Simulation summary

BeCdSe2 (space group Pna21) by HSE12s → calculated bandgap energy 2.9 eV
WNi2 (space group P6/mmm), (10-10) surface, 7.0 Å film by PBEsol → mean nearest-neighbour distance 2.379 Å, slab thickness between the outermost nuclei 5.803 Å, shortest interatomic distance 2.303 Å
RbScGaF7 (space group Amm2) by AM05 → calculated bandgap energy 4.9 eV
Au4 Mg1 Ti1, (010)-oriented film, t_film ≈ 9 Å, surface ∥ parent {001}_tet, Cu replacing the outermost Au by WC → magnetization M 0.2 Bohr magnetons per atom
Hf4MoPd3 (space group P4/mmm), (110) surface, 11.5 Å film by r2SCAN → mean nearest-neighbour distance 2.755 Å, slab thickness between the outermost nuclei 9.331 Å, shortest interatomic distance 2.688 Å
Ba2Cu4GeSb3 (space group P-4m2), neutral Cu vacancy (site 3 of 3), 30-atom cell by MGGAC → N(E) within ~0.4 eV of E_F 0.366 states/eV per atom
Zr7C2N5 (space group P-1), neutral H interstitial, 28-atom cell by HSE06 → N(E) within ~0.4 eV of E_F 0.246 states/eV per atom
Br2 Cl2 Cs2 Pb1(100) (space group I4/mmm), 8.4-Å-thick slab by HSE06 → ionization potential 5.9 eV